Formula  Symmetry  System  Functional  Volume per atom [Å³ per atom]
Al$_{4}$As$_{3}$P  Pmm2  +2% biaxial strain in the (001) plane  GFN1-xTB (tight binding)  21.9